formula	symmetry	case	theory	remark	result
TaMoRh3Co3	No. 187	Rh_Co^0 defect, 24-atom cell	HSE12	doubtful	net spin moment of the cell 14.3 μB
CuSiO3	Pmma	V substituting for Si, 1 in 8	rVV10	not the ground state	net spin moment of the cell 7 μB; largest spin moment on one atom 0.650 μB
UTi2O6	C2/m	Bi substituting for Ti, 1 in 8	r2SCAN meta-GGA	-	net spin moment of the cell 7 μB; largest spin moment on one atom 1.619 μB
AuOCl	No. 148	P_O defect, 1 in 12	N12	-	net spin moment of the cell 1 μB; largest spin moment on one atom 0.239 μB